Within DFT (r2SCAN), Ba2N (R-3m) is found to have a net moment of 0.00 μB/atom.

Ta4N5 (I4/m) was studied in DFT (r2SCAN), where its bulk modulus equals 313 GPa.

Within DFT (r2SCAN), Na2CdZnBr4 (I-42m) is found to have a net moment of 0.00 μB/atom.

HfFe2Pt5 (I4/mmm) was studied in DFT (r2SCAN), where its largest atomic moment equals 3.37 μB, its magnetisation equals 0.74 T, its size of the spin polarisation at Fermi level equals 26 % and its lead of parallel spins over the best other order equals 11 meV per magnetic atom.

BaIn2RuO6 (P-1) was studied in DFT (r2SCAN), where its largest atomic moment equals 1.15 μB, its magnetisation equals 0.00 T and its lead of parallel spins over the best other order equals -32 meV per magnetic atom.

Within DFT (r2SCAN), NaSr3Nb6W3Te3O36 (P-3m1) is found to have a net moment of 0.00 μB/atom.

Within DFT (r2SCAN), RuIrO3 (Pm) is found to have a largest atomic moment of 0.66 μB, a magnetisation of 0.05 T and a size of the spin polarisation at Fermi level of 0.00 %.

Within DFT (r2SCAN), Pt2NiIn (P4/mmm) is found to have a density of 15.47 g/cm³, an energy above competing phases of 65 meV/atom, a cohesive energy of 4.94 eV/atom and a states at Fermi level of 0.64 per eV per atom.

Li2MgHfO4 (I-4m2) was studied in DFT (r2SCAN), where its volume equals 9.8 Å³/atom.

CuNiFeKrS4 (P1) was studied in r2SCAN+rVV10 (remark: the magnetic order is undecided), where its largest atomic moment equals 1.76 μB, its magnetisation equals 0.04 T, its size of the spin polarisation at Fermi level equals 59 % and its lead of parallel spins over the best other order equals -1 meV per magnetic atom.

CuInSn2SiN4 (P2_1/c) was studied in r2SCAN+rVV10, where its theoretical band gap equals 0.57 eV.

Ba2AgC (C2/m) was studied in DFT (r2SCAN) (remark: the magnetic order is undecided), where its net moment equals 0.10 μB/atom.

Ti4NbAl (P3m1) was studied in DFT (r2SCAN), where its volume equals 17.0 Å³/atom.

Within DFT (r2SCAN), Be3SiB2 (Pnma) is found to have a density of 2.46 g/cm³, an energy above competing phases of 29 meV/atom and a cohesive energy of 4.77 eV/atom.

Within DFT (r2SCAN), MgAl2GeN4 (Pc) is found to have a net moment of 0.00 μB/atom.

Within DFT (r2SCAN), Cu2MoO3 (Pm) is found to have a volume of 13.2 Å³/atom.

Within DFT (r2SCAN), Pt3AlO2 (P3m1) is found to have a net moment of 0.00 μB/atom.

Within r2SCAN+D4, BiSe3 (P-31m) is found to have a bulk modulus of 22 GPa.

Ta2PtSn3 (I4/mmm) was studied in DFT (r2SCAN), where its volume equals 20.5 Å³/atom.

NaZnBi6 (P2_1/m) was studied in DFT (r2SCAN), where its volume equals 31.9 Å³/atom.

Na2OsF7 (Fd-3m) was studied in DFT (r2SCAN), where its net moment equals 0.00 μB/atom.

BaMo2O6 (Cmce) was studied in DFT (r2SCAN), where its volume equals 13.9 Å³/atom.

Within r2SCAN+rVV10, ordered Sn0.5Si0.5P (P2_12_12_1) is found to have an energy of formation of 0.00 eV/atom.

Experimentally, VO2 (P21/c) has a formation enthalpy of -344 kcal/mol for V2O4 (298 K). VO2(M1) (P21/c) was studied in r2SCAN+U+rVV10, where its energy of formation equals -2.46 eV/atom.